Computed values

hexagonal SiC (space group P6₃mc), double Shockley stacking fault (5,1) on (0001), 6H polytype, Zhdanov symbol read in the direction of the Si-terminated face; PBEsol on r2SCAN geometries; potential energy offset for electrons across the fault, cation-face side minus anion-face side -0.004 eV